Simulation summary

Calculations on CoPt8 (space group Immm) with r2SCAN meta-GGA yield an energy of formation of -0.07 eV/atom.

Calculations on Mg$_2$Zn$_3$Sb$_4$O$_{15}$ (space group P3c1) with r2SCAN meta-GGA yield an energy of formation of -1.79 eV/atom.

With r2SCAN meta-GGA, we obtain for Pt2Cu3Sn4Sb2 (space group P-3m1) an energy of formation of -0.20 eV/atom.

Calculations on Hf$_4$Ni$_3$Pd$_9$ (space group P$\bar{6}$m2) with r2SCAN meta-GGA yield an energy of formation of -0.75 eV/atom.

With r2SCAN meta-GGA, we obtain for Tl$_2$Sc$_6$N$_3$S$_2$ (space group P$\bar{3}$m1) an energy of formation of -1.66 eV/atom.

With r2SCAN meta-GGA, we obtain for Sc$_2$MoC$_2$Cl (space group P6$_3$/mmc) an energy of formation of -0.90 eV/atom.

Calculations on BaCu4Se3 (space group Cmcm) with r2SCAN meta-GGA yield an energy of formation of -0.71 eV/atom.

With r²SCAN+rVV10, we obtain for K$_2$CuVSe$_4$ (space group Fddd) an energy of formation of -1.04 eV/atom.

Calculations on Ba3NiTa2O9 (space group P-3m1) with r²SCAN+U yield an energy of formation of -3.14 eV/atom.

Calculations on Na₂TbAu₂Te₄ (space group C2/m) with r2SCAN meta-GGA yield an energy of formation of -0.88 eV/atom.

With r2SCAN meta-GGA, we obtain for TiOs$_3$Si$_2$ (space group P$\bar{3}$m1) an energy of formation of -0.58 eV/atom.

With r2SCAN meta-GGA, we obtain for Ti$_{30}$WMo$_6$N$_{39}$ (space group C2/m) an energy of formation of -1.61 eV/atom.

With r²SCAN+rVV10, we obtain for CuCoTe$_2$ (space group P$\bar{3}$m1) an energy of formation of -0.04 eV/atom.

Calculations on LiCaSb (space group Pnma) with r²SCAN+rVV10 yield an energy of formation of -1.11 eV/atom.

With r2SCAN meta-GGA, we obtain for tetragonal BaNi$_2$P$_4$ an energy of formation of -0.76 eV/atom.

With r2SCAN meta-GGA, we obtain for Rb2CaSiO4 (space group Pca21) an energy of formation of -2.67 eV/atom.

Calculations on CuGaAl2Si2O10 (space group Pca21) with r2SCAN meta-GGA yield an energy of formation of -2.53 eV/atom.

Calculations on PbCeTh$_2$O$_8$ (space group P4/mmm) with r2SCAN meta-GGA yield an energy of formation of -3.15 eV/atom.

With r²SCAN+U, we obtain for CuBe$_4$O$_5$ (space group P4$_2$/mmc) an energy of formation of -2.58 eV/atom.

Calculations on ScMg$_2$Ni (space group Pmmm) with r2SCAN meta-GGA yield an energy of formation of -0.24 eV/atom.

Calculations on Cs$_2$CaZrO$_4$ (space group P2/c) with r²SCAN+rVV10 yield an energy of formation of -2.79 eV/atom.

Calculations on CoPd$_2$ (space group P$\bar{3}$m1) with r2SCAN meta-GGA yield an energy of formation of 0.01 eV/atom.

Calculations on PdTiO$_3$ (space group R$\bar{3}$) with r²SCAN+U yield an energy of formation of -2.03 eV/atom.

Calculations on CrIr$_2$ (space group Immm) with r2SCAN meta-GGA yield an energy of formation of -0.15 eV/atom.

With r2SCAN meta-GGA, we obtain for PdPtGa (space group Pnma) an energy of formation of -0.64 eV/atom.

Calculations on CaAu$_3$Ta$_6$Nb$_5$O$_{30}$ (space group R3) with r2SCAN meta-GGA yield an energy of formation of -2.71 eV/atom.

Calculations on ordered Sn$_{0.5}$Ge$_{1.5}$O$_3$ (space group R3) with r2SCAN meta-GGA yield an energy of formation of -1.61 eV/atom.

With r2SCAN meta-GGA, we obtain for GaAlW3O12 (space group P213) an energy of formation of -2.39 eV/atom.

Calculations on In$_2$Ti$_8$N$_9$ (space group P$\bar{3}$m1) (no spin) with r2SCAN meta-GGA yield an energy of formation of -1.63 eV/atom.

With r2SCAN meta-GGA, we obtain for MgGa$_2$SnN$_4$ (space group P$\bar{4}$2$_1$c) an energy of formation of -0.51 eV/atom.

Calculations on Ho$_3$Ni$_6$Si$_2$ (space group Im$\bar{3}$m) with r2SCAN meta-GGA yield an energy of formation of -0.68 eV/atom.

Calculations on Ba$_5$Ta$_6$O$_{18}$ (space group Pmmm) with r2SCAN meta-GGA yield an energy of formation of -3.19 eV/atom.